compound & case & functional & remark & per-interface interlayer cohesive energy [meV Å⁻²] \\
\hline
5-layer stack of BN in Ab Bc Ab Ba Ab stacking & stacking listed bottom to top, anions in uppercase & optB86b-vdW & not checked against measurements; this method probably binds layers somewhat too strongly & 25.46 \\